We ran r2SCAN+rVV10 on a T-phase (P42/nmc) Hf0.5Zr0.5O2 (101) film with 6 layers of metal ions and vacuum on both sides (indexed on a 3.6 × 3.6 × 5.2 Å cell, Hf and Zr in alternate planes, bare, doped with 1 Si for Hf per 45 Å² cell, dopants in the outermost cation layer) (remark: not checked against measurements; the doped film is only metastable) and found that its mean Δ(bond vector) far from dopants is 0.03 Å.